Simulation summary

A suspended (110)-oriented film, 2.95 nm in thickness, of RuAl (ruthenium aluminide) [Pm$\bar{3}$m, no. 221] (14 atomic layers, with 7.9 N atoms/nm² adsorbed in an ordered layer on the top face) was studied in r²SCAN (remark: magnetic here, unlike the bulk, perhaps spuriously), where its height of N above the film's highest atom equals 1.00 Å, its shortest distance from adsorbed N to Al equals 1.89 Å and its shortest distance from adsorbed N to Ru equals 1.92 Å.

A suspended (111)-oriented film, 0.62 nm in thickness, of NiSi$_2$ (nickel disilicide) [Fm$\bar{3}$m, no. 225] (6 atomic layers, both faces Si-terminated and cut 0.78 Å above the next Ni layer, with 8 N atoms/nm² adsorbed in an ordered layer on the top face) was studied in r²SCAN (remark: the adsorbed layer is unstable against desorbing as molecules), where its height of N above the film's highest atom equals 0.68 Å, its shortest distance from adsorbed N to Si equals 1.70 Å and its shortest distance from adsorbed N to Ni equals 1.96 Å.

A suspended (0001)-oriented film, 2.99 nm in thickness, of Ru (ruthenium) [P6$_3$/mmc, no. 194] (14 atomic layers, with 7.9 N atoms/nm² adsorbed in an ordered layer on the top face) was studied in r²SCAN, where its height of N above the film's highest atom equals 1.05 Å and its shortest distance from adsorbed N to Ru equals 1.89 Å.

A suspended (110)-oriented film, 1.09 nm in thickness, of Ir (iridium) [Fm$\bar{3}$m, no. 225] (8 atomic layers, with 9.5 N atoms/nm² adsorbed in an ordered layer on the top face) was studied in r²SCAN (remark: the adsorbed layer is unstable against desorbing as molecules), where its height of N above the film's highest atom equals 0.060 Å and its shortest distance from adsorbed N to Ir equals 1.93 Å.

Within r²SCAN, a free-standing 0.7 nm thick (110) film of Ta [Im-3m] (3 atomic layers, with 6.5 N atoms/nm² adsorbed in an ordered layer on the top face) is found to have a height of N above the film's highest atom of 0.77 Å and a shortest distance from adsorbed N to Ta of 1.97 Å.